Computed values

## ScZr2C3 [I4/mmm], (001) facet, 20.8 Å thick film
DFT-PBE results
surface energy: 1.71 J/m²

## SnPb2Mg3Se6 [C2/m], (010) facet, 6.2 Å thick film
DFT-PBEsol results
remark: doubtful: it includes the strain energy of another functional's geometry
surface energy: 0.62 J/m²